Simulation summary

crystal; system; method; remark; result
MoCl₄ + GeH₄ → MoH(GeH₃)Cl₄ (gas phase, oxidative addition); -; CCSD(T)//ωB97X-D3(BJ); the same calculation in ωB97M-V missed its lab check on transition metals' reaction enthalpies; ΔH_rxn at 298 K 98.6 kJ mol⁻¹
homogeneous gas-phase protolytic reaction between PtCl₂(CO)₂ and PH₃ producing Pt(PH₂)Cl(CO)₂ and HCl; -; PW6B95-D3(BJ)//ωB97X-D3(BJ); the same calculation in ωB97M-V missed its lab check on transition metals' reaction enthalpies; ΔH_rxn at 298 K -6.4 kJ mol⁻¹
gas-phase protolysis Pt(CH3)3Cp + N2H4 → Pt(NH2NH)(CH3)3 + CpH; -; ωB97M-V//ωB97X-D3(BJ); this method missed its lab check on transition metals' reaction enthalpies; "ΔH_rxn at 298 K 138.6 kJ mol⁻¹; Gibbs free energy of reaction at 100 °C and 1 bar 135.5 kJ mol⁻¹; Gibbs free energy of reaction at 200 °C and 1 bar 134.2 kJ mol⁻¹; Gibbs free energy of reaction at 300 °C and 1 bar 132.7 kJ mol⁻¹; Gibbs free energy of reaction at 400 °C and 1 bar 131.1 kJ mol⁻¹"
vapor-phase ligand metathesis of SiHCl(CH₃)₂ with BH₃ giving SiH₂ClCH₃ and BH₂CH₃; -; PW6B95-D3(BJ)//ωB97X-D3(BJ); not checked against measurements; ΔH_rxn at 298 K -6.2 kJ mol⁻¹
gas-phase reaction between MoO₂Cl₂ and GeH₃ yielding MoO₂Cl and GeH₃Cl by abstraction; -; r²SCAN-D4//ωB97X-D3(BJ); the same calculation in ωB97M-V missed its lab check on transition metals' reaction enthalpies; ΔH_rxn at 298 K 27.6 kJ mol⁻¹
the gas-phase oxidative addition CuCp + CH3CH2I → Cu(C2H5)CpI; -; PW6B95-D3(BJ)//ωB97X-D3(BJ); "the same calculation in ωB97M-V missed its lab check on transition metals' reaction enthalpies; a species has a lower, rearranged form"; ΔH_rxn at 298 K -95.6 kJ mol⁻¹
the gas-phase oxidative addition IrCp + H2O → IrHCp(OH); -; ωB97M-V//ωB97X-D3(BJ); "this method missed its lab check on transition metals' reaction enthalpies; strong spin-orbit coupling is left out"; "ΔH_rxn at 298 K -264.3 kJ mol⁻¹; Gibbs free energy of reaction at 100 °C and 1 bar -198.2 kJ mol⁻¹; Gibbs free energy of reaction at 200 °C and 1 bar -180.5 kJ mol⁻¹; Gibbs free energy of reaction at 300 °C and 1 bar -163.0 kJ mol⁻¹; Gibbs free energy of reaction at 400 °C and 1 bar -145.6 kJ mol⁻¹"
vapor-phase ligand metathesis of NiCl₂ with Zn(C₂H₅)₂ giving Ni(C₂H₅)Cl and Zn(C₂H₅)Cl; -; r²SCAN-D4//ωB97X-D3(BJ); not checked against measurements; ΔH_rxn at 298 K -37.9 kJ mol⁻¹
homogeneous gas-phase ligand metathesis Ga(C₂H₅)₃ + SiH₃N(CH₃)₂ → Ga(N(CH₃)₂)(C₂H₅)₂ + SiH₃CH₂CH₃; -; ωB97M-V//ωB97X-D3(BJ); not checked against measurements; "ΔH_rxn at 298 K -17.2 kJ mol⁻¹; Gibbs free energy of reaction at 100 °C and 1 bar -16.5 kJ mol⁻¹; Gibbs free energy of reaction at 200 °C and 1 bar -16.8 kJ mol⁻¹; Gibbs free energy of reaction at 300 °C and 1 bar -17.2 kJ mol⁻¹; Gibbs free energy of reaction at 400 °C and 1 bar -17.6 kJ mol⁻¹"
homogeneous gas-phase protolytic reaction between SiH(CH₃)(OH)₂ and H₂O producing SiH(OH)₃ and CH₄; -; PW6B95-D3(BJ)//ωB97X-D3(BJ); -; ΔH_rxn at 298 K -115.8 kJ mol⁻¹
oxo-transfer reaction IrH(CO)₃ + N₂O → IrH(O)(CO)₃ + N₂ in the gas phase; -; PW6B95-D3(BJ)//ωB97X-D3(BJ); "the same calculation in ωB97M-V missed its lab check on transition metals' reaction enthalpies; a species has a lower, rearranged form"; ΔH_rxn at 298 K -47.7 kJ mol⁻¹
gas-phase oxidative addition Ru(tmm)(CO)2 + Cl2 → Ru(tmm)Cl2(CO)2; tmm: trimethylenemethane; PW6B95-D3(BJ)//ωB97X-D3(BJ); "the same calculation in ωB97M-V missed its lab check on transition metals' reaction enthalpies; a species has a lower, rearranged form"; ΔH_rxn at 298 K -177.9 kJ mol⁻¹
gas-phase ligand exchange MoHCp(CO)3 + Al(CH3)3 → Mo(CH3)Cp(CO)3 + AlH(CH3)2; -; PBE0-D3(BJ)//ωB97X-D3(BJ); not checked against measurements; ΔH_rxn at 298 K 85.6 kJ mol⁻¹
gas-phase silylation Pt(CH3)3Cp + SiH4 → Pt(SiH3)(CH3)2Cp + CH4; -; PBE0-D3(BJ)//ωB97X-D3(BJ); not checked against measurements; ΔH_rxn at 298 K -127.5 kJ mol⁻¹
gas-phase reaction between WBr₅ and GeH₃ yielding WBr₄ and GeH₃Br by abstraction; -; CCSD(T)//ωB97X-D3(BJ); "the same calculation in ωB97M-V missed its lab check on transition metals' reaction enthalpies; strong spin-orbit coupling is left out"; ΔH_rxn at 298 K -162.9 kJ mol⁻¹
the gas-phase protolysis SiHCl3 + PH3 → PH2SiHCl2 + HCl; -; ωB97M-V//ωB97X-D3(BJ); -; "ΔH_rxn at 298 K 73.7 kJ mol⁻¹; Gibbs free energy of reaction at 100 °C and 1 bar 71.8 kJ mol⁻¹; Gibbs free energy of reaction at 200 °C and 1 bar 71.1 kJ mol⁻¹; Gibbs free energy of reaction at 300 °C and 1 bar 70.3 kJ mol⁻¹; Gibbs free energy of reaction at 400 °C and 1 bar 69.3 kJ mol⁻¹"
gas-phase abstraction Si(CH3)3(N(CH3)2) + NH2 → Si(CH3)3(N(CH2)(CH3)) + NH3; -; PBE0-D3(BJ)//ωB97X-D3(BJ); -; ΔH_rxn at 298 K -70.2 kJ mol⁻¹
homogeneous gas-phase protolytic reaction between B(CH₃)₃ and HBr producing BBr(CH₃)₂ and CH₄; -; ωB97M-V//ωB97X-D3(BJ); -; "ΔH_rxn at 298 K -86.7 kJ mol⁻¹; Gibbs free energy of reaction at 100 °C and 1 bar -87.3 kJ mol⁻¹; Gibbs free energy of reaction at 200 °C and 1 bar -87.8 kJ mol⁻¹; Gibbs free energy of reaction at 300 °C and 1 bar -88.1 kJ mol⁻¹; Gibbs free energy of reaction at 400 °C and 1 bar -88.4 kJ mol⁻¹"
gas-phase addition MoO₂(C5H7O2)2 + HI → MoO(C5H7O2)2(OH)I; acac: acetylacetonate; ωB97M-V//ωB97X-D3(BJ); not checked against measurements; "ΔH_rxn at 298 K 30.6 kJ mol⁻¹; Gibbs free energy of reaction at 100 °C and 1 bar 88.1 kJ mol⁻¹; Gibbs free energy of reaction at 200 °C and 1 bar 103.5 kJ mol⁻¹; Gibbs free energy of reaction at 300 °C and 1 bar 118.6 kJ mol⁻¹; Gibbs free energy of reaction at 400 °C and 1 bar 133.6 kJ mol⁻¹"
oxidative addition of CH₃CH₂I to Rh(hfac)(CO) in the gas phase, giving Rh(C₂H₅)(hfac)I(CO); hfac: hexafluoroacetylacetonate; r²SCAN-D4//ωB97X-D3(BJ); the same calculation in ωB97M-V missed its lab check on transition metals' reaction enthalpies; ΔH_rxn at 298 K -194.7 kJ mol⁻¹
SnCl₄ + SiHCl → Sn(SiHCl₂)Cl₃ (insertion, gas phase); -; PBE0-D3(BJ)//ωB97X-D3(BJ); -; ΔH_rxn at 298 K -251.0 kJ mol⁻¹
gas-phase oxidative addition Ru(tmm)(CO)2 + H2S → RuH(tmm)(SH)(CO)2; tmm: trimethylenemethane; r²SCAN-D4//ωB97X-D3(BJ); "the same calculation in ωB97M-V missed its lab check on transition metals' reaction enthalpies; a species has a lower, rearranged form; a species is a high-lying triplet, not what would really form"; ΔH_rxn at 298 K 49.0 kJ mol⁻¹
homogeneous gas-phase protolytic reaction between Nb(OH)₃F₂ and H₂O producing Nb(OH)₄F and HF; -; ωB97M-V//ωB97X-D3(BJ); this method missed its lab check on transition metals' reaction enthalpies; "ΔH_rxn at 298 K 36.7 kJ mol⁻¹; Gibbs free energy of reaction at 100 °C and 1 bar 42.8 kJ mol⁻¹; Gibbs free energy of reaction at 200 °C and 1 bar 44.1 kJ mol⁻¹; Gibbs free energy of reaction at 300 °C and 1 bar 45.3 kJ mol⁻¹; Gibbs free energy of reaction at 400 °C and 1 bar 46.3 kJ mol⁻¹"
gas-phase reaction between IrCl₃ and SiCl₃ yielding IrCl₂ and SiCl₄ by abstraction; -; PW6B95-D3(BJ)//ωB97X-D3(BJ); "the same calculation in ωB97M-V missed its lab check on transition metals' reaction enthalpies; strong spin-orbit coupling is left out"; ΔH_rxn at 298 K -206.0 kJ mol⁻¹
gas-phase reaction between AlH(CH₃)₂ and CF₃ yielding Al(CH₃)₂ and CHF₃ by abstraction; -; CCSD(T)//ωB97X-D3(BJ); -; ΔH_rxn at 298 K -89.1 kJ mol⁻¹
homogeneous gas-phase protolytic reaction between TiHBr₃ and H₂ producing TiH₂Br₂ and HBr; -; PBE0-D3(BJ)//ωB97X-D3(BJ); the same calculation in ωB97M-V missed its lab check on transition metals' reaction enthalpies; ΔH_rxn at 298 K 187.9 kJ mol⁻¹
homogeneous gas-phase protolytic reaction between ZrCl₃F and HF producing ZrCl₂F₂ and HCl; -; CCSD(T)//ωB97X-D3(BJ); the same calculation in ωB97M-V missed its lab check on transition metals' reaction enthalpies; ΔH_rxn at 298 K -19.8 kJ mol⁻¹
gas-phase ligand exchange Rh(hfac)(CO)2 + SiH2Cl2 → RhCl(CO)2 + SiH2ClOC(CF3)(CHC(CF3)(O)); hfac: hexafluoroacetylacetonate; r²SCAN-D4//ωB97X-D3(BJ); not checked against measurements; ΔH_rxn at 298 K 119.3 kJ mol⁻¹
gas-phase protolysis Pt(MeCp)(CH3)3 + CH3C(O)OH → Pt(CH3C(O)O)(CH3)3 + MeCpH; MeCpH: 1-methylcyclopentadiene; ωB97M-V//ωB97X-D3(BJ); this method missed its lab check on transition metals' reaction enthalpies; "ΔH_rxn at 298 K 51.9 kJ mol⁻¹; Gibbs free energy of reaction at 100 °C and 1 bar 47.2 kJ mol⁻¹; Gibbs free energy of reaction at 200 °C and 1 bar 45.7 kJ mol⁻¹; Gibbs free energy of reaction at 300 °C and 1 bar 44.1 kJ mol⁻¹; Gibbs free energy of reaction at 400 °C and 1 bar 42.6 kJ mol⁻¹"
homogeneous gas-phase protolytic reaction between WCl₅F and HF producing WCl₄F₂ and HCl; -; PW6B95-D3(BJ)//ωB97X-D3(BJ); the same calculation in ωB97M-V missed its lab check on transition metals' reaction enthalpies; ΔH_rxn at 298 K -28.5 kJ mol⁻¹
the gas-phase abstraction Rh(MeCp)(chd) + H → Rh(cyclo[CH2CHCHCHCHCH])(MeCp) + H2; chd: 1,3-cyclohexadiene; r²SCAN-D4//ωB97X-D3(BJ); the same calculation in ωB97M-V missed its lab check on transition metals' reaction enthalpies; ΔH_rxn at 298 K -94.3 kJ mol⁻¹
gas-phase ligand exchange Ir(EtCp)(cod) + AlCl3 → Ir(cod)Cl + Al(EtCp)Cl2; cod: 1,5-cyclooctadiene; r²SCAN-D4//ωB97X-D3(BJ); not checked against measurements; ΔH_rxn at 298 K 139.7 kJ mol⁻¹